Simulation summary

We ran r2SCAN on interstitial H near the interface of Al2O3 on In0.5Ga0.5As(110) (0.3 Å into the amorphous Al2O3 from interface 2, the lower (110) face of In0.5Ga0.5As against Al2O3, bonded to 1 As at charge +1, bonded to 1 As at charge -1) (remark: one site in one model; shallow levels aren't counted) and found that its stable charge state for EF from EV to EC in In0.5Ga0.5As is 1 e.